rhombohedral HfTiNi₂Si₂(112̄0) [No. 160], 9.9 Å film | DFT-r2SCAN | surface energy: 2.5 J/m2
tetragonal Ba₂SrFeO₆(1 0 0) [No. 87], 5.9 Å film | DFT-HSE06 | net magnetic moment: 0.2 μB/atom
monoclinic K₄HClBr₂ [No. 10], Cuᵢ[0] defect, 32-atom cell, from the pure elements | MS0 (remark: doubtful: it includes the strain energy of another functional's geometry) | formation energy: 2.3 eV
hexagonal ZrNbRuC [No. 187], Ta_Nb defect, 1 in 8 | DFT-PBEsol | density of states within about 0.4 eV of the Fermi level: 0.602 states/eV per atom
rhombohedral CoPt₂Pd(112̄0) [No. 166], 5.4 Å film | HSE12 | computed band gap: 0.0 eV
Zn3Ga5 [R-3m] | MACE-MPA-0 (machine-learned potential) | bulk modulus: 51 GPa
monoclinic MnFe₂Ni₃(1 0 0) [No. 12], 11.1 Å film | r2SCAN+rVV10 | work function: 4.2 eV
MoSi₂, film with its surfaces parallel to the (001) planes, about 8 Å thick | DFT-PBEsol | lattice constant a: 3.190 Å | mean distance to the nearest neighbour: 2.522 Å | height between the outermost atoms: 6.268 Å
orthorhombic TiPt₅ [No. 65] | DFT-HSE06 | density of states within about 0.2 eV of the Fermi level: 0.581 states/eV per atom
PtAuBi2 [R-3m], neutral Au vacancy, 28-atom cell, from the pure elements | DFT-PBEsol | formation energy: 0.0 eV
monoclinic PbMnBr₄ [No. 10] | rVV10 | shear modulus (Hill average): 9.51 GPa | Young's modulus (Hill average): 24.72 GPa | largest spin moment on one atom: 4.531 μB | Poisson's ratio (Hill average): 0.300
ScGa2N3 [Cmc21], Ge substituting for Ga (site 2 of 2), 1 in 8 | DFT-HSE06 | computed widest gap near the Fermi level: 3.397 eV | computed gap between filled and empty levels: 0.000 eV
rhombohedral Sr₂BiI [No. 166] | PET-MAD-S 1.6 (machine-learned potential) | volume: 41 Å³/atom
rhombohedral CsLaTe₂(112̄0) [No. 160], 9.3 Å film | PBEsol+D3(BJ) (remark: doubtful: it includes the strain energy of another functional's geometry) | surface energy: 0.6 J/m2
Ag5Cu2 [R-3m], (11-20) surface, 7.0 Å film | DFT-r2SCAN | surface energy: 1.1 J/m2
tetragonal Ca₂InBi₅ [No. 139], Ca_Bi[0] defect (next to 6 Bi, 4 Ca and 2 In), 32-atom cell | DFT-HSE06 | density of states within about 0.4 eV of the Fermi level: 0.444 states/eV per atom